Simulation summary

With PBEsol, we obtain for a (110)-oriented film of TiRuRhZn (~8 Å thick, outermost Rh replaced by Ir) an electronic density of states near the Fermi level (within about 0.2 eV) of 0.632 states/eV per atom.
Calculations on WRu2Zn (space group Fm-3m) with HSE06 yield an electronic density of states near the Fermi level (within about 0.2 eV) of 0.064 states/eV per atom.
With v2-sregTM, we obtain for Ir4Rh (space group I4/m) an electronic density of states near the Fermi level (within about 0.2 eV) of 1.002 states/eV per atom.
With r2SCAN, we obtain for the Y2PTe(11-20) surface (space group R-3m) (t_film = 4.1 Å) (remark: doubtful) an electronic density of states near the Fermi level (within about 0.2 eV) of 0.827 states/eV per atom.
Calculations on the (100) surface of Fe3Ni4Ga (space group I4/mmm) (7.1 Å film) with r2SCAN yield an electronic density of states near the Fermi level (within about 0.2 eV) of 0.744 states/eV per atom, a spin polarization ratio near the Fermi energy of -57.55 % and a highest spin moment of any atom of 3.230 Bohr magnetons.
With r2SCAN, we obtain for the (001) surface of FeB-type LaSi (space group Pnma) (9.0 Å film) an electronic density of states near the Fermi level (within about 0.2 eV) of 0.781 states/eV per atom.
With HSE12s+SOC, we obtain for the La2Ni2Zn(100) surface (space group Immm) (t_film = 8.6 Å) an electronic density of states near the Fermi level (within about 0.2 eV) of 0.722 states/eV per atom.
With HSE06, we obtain for the Hf5TaC6(010) surface (space group C2/m) (t_film = 9.7 Å) (remark: doubtful) an electronic density of states near the Fermi level (within about 0.2 eV) of 0.213 states/eV per atom.
With HSE12, we obtain for the Sc3Rh4Cu(10-10) surface (space group R-3m) (t_film = 5.1 Å) an electronic density of states near the Fermi level (within about 0.2 eV) of 0.272 states/eV per atom.
Calculations on the ordered ZrSb0.5As0.25P0.25(11-20) surface (space group P-3m1) (t_film = 7.7 Å) with r2SCAN yield an electronic density of states near the Fermi level (within about 0.2 eV) of 0.562 states/eV per atom.
With r2SCAN, we obtain for the Hf2NbC3(001) surface (space group I4/mmm) (t_film = 6.8 Å) an electronic density of states near the Fermi level (within about 0.2 eV) of 0.240 states/eV per atom.
With rMS-RPBEl, we obtain for a (11-20) slab of PdSe (palladium(II) selenide) (space group R3m) (t_film = 21.2 Å) an electronic density of states near the Fermi level (within about 0.2 eV) of 0.400 states/eV per atom.
Calculations on the (11-20) surface of Au3Ag2In4 (space group P3m1) (9.0 Å film) with vdW-DF3-opt1 (remark: doubtful) yield an electronic density of states near the Fermi level (within about 0.2 eV) of 0.426 states/eV per atom.
With LDA, we obtain for the anti-CdCl2-type diyttrium carbide(11-20) surface (t_film = 5.3 Å) an electronic density of states near the Fermi level (within about 0.2 eV) of 1.203 states/eV per atom.
Calculations on the CaPb(110) surface (space group P4/mmm) (t_film = 10.1 Å) with SOGGA (remark: doubtful) yield an electronic density of states near the Fermi level (within about 0.2 eV) of 0.494 states/eV per atom.
Calculations on the Rh3Pt7(100) surface (space group C2/m) (t_film = 6.9 Å) with SOGGA (remark: doubtful) yield an electronic density of states near the Fermi level (within about 0.2 eV) of 1.895 states/eV per atom.
With HSE06, we obtain for the Sr2LaTe3(11-20) surface (space group P-3m1) (t_film = 9.2 Å) an electronic density of states near the Fermi level (within about 0.2 eV) of 0.282 states/eV per atom.
Calculations on the (100) surface of CaZn3Al (space group I4mm) (10.4 Å film) with r2SCAN yield an electronic density of states near the Fermi level (within about 0.2 eV) of 0.453 states/eV per atom.
Calculations on the HfCo6Ga5(010) surface (space group Cmmm) (t_film = 12.2 Å) with HSE06 (remark: doubtful) yield an electronic density of states near the Fermi level (within about 0.2 eV) of 0.322 states/eV per atom and a spin polarization ratio near the Fermi energy of -23.93 %.
With HSE06, we obtain for Y2Pd6B (space group R-3m) an electronic density of states near the Fermi level (within about 0.2 eV) of 0.280 states/eV per atom.
With PBEsol, we obtain for the Mg2HfGa5(100) surface (space group I4/mmm) (t_film = 4.0 Å) an electronic density of states near the Fermi level (within about 0.2 eV) of 0.654 states/eV per atom.
Calculations on a (110)-oriented film of Y4RuCu3 (~7 Å thick, outermost Cu replaced by Ni) with PBEsol yield an electronic density of states near the Fermi level (within about 0.2 eV) of 0.838 states/eV per atom.
With HSE06, we obtain for a (111)-oriented film of TaH2 (tantalum dihydride) (~10 Å thick, outermost H replaced by Cl) an electronic density of states near the Fermi level (within about 0.2 eV) of 0.302 states/eV per atom.
With PBEsol, we obtain for the MnFeAl2(110) surface (space group Fm-3m) (t_film = 6.1 Å) an electronic density of states near the Fermi level (within about 0.2 eV) of 0.863 states/eV per atom, a spin polarization ratio near the Fermi energy of -50.20 % and a highest spin moment of any atom of 2.944 Bohr magnetons.
With r2SCAN, we obtain for the ZrAuGa(11-20) surface (space group P-6m2) (t_film = 4.3 Å) an electronic density of states near the Fermi level (within about 0.2 eV) of 1.209 states/eV per atom.
Calculations on a (100)-oriented film of Pd2ZnIn2 (approximately 10 Å thick, indexed in the ordered unit cell, with Sn on the outermost In sites) with HISS+SOC yield an electronic density of states near the Fermi level (within about 0.2 eV) of 0.247 states/eV per atom.
With HISS, we obtain for the IrCoGa2(110) surface (space group P4/mmm) (t_film = 4.2 Å) an electronic density of states near the Fermi level (within about 0.2 eV) of 0.337 states/eV per atom, a spin polarization ratio near the Fermi energy of -19.27 % and a highest spin moment of any atom of 1.819 Bohr magnetons.
With WC, we obtain for La2AuGe (space group Fm-3m) an electronic density of states near the Fermi level (within about 0.2 eV) of 1.191 states/eV per atom and a mean carrier speed at the Fermi energy of 2.269 10⁵ m/s.
With BEEF-vdW, we obtain for the GeSiCSn(010) surface (space group Pmm2) (t_film = 13.2 Å) an electronic density of states near the Fermi level (within about 0.2 eV) of 0.203 states/eV per atom.
With r2SCAN+rVV10, we obtain for the ZrIrPdAl(110) surface (space group F-43m) (t_film = 9.0 Å) an electronic density of states near the Fermi level (within about 0.2 eV) of 0.592 states/eV per atom.
Calculations on the (11-20) surface of SrNiSi2 (space group R3m) (9.7 Å film) with optB86b-vdW (remark: doubtful) yield an electronic density of states near the Fermi level (within about 0.2 eV) of 0.500 states/eV per atom.
With HSE06, we obtain for the BaNi3P2(100) surface (space group C2/m) (t_film = 13.2 Å) an electronic density of states near the Fermi level (within about 0.2 eV) of 0.475 states/eV per atom.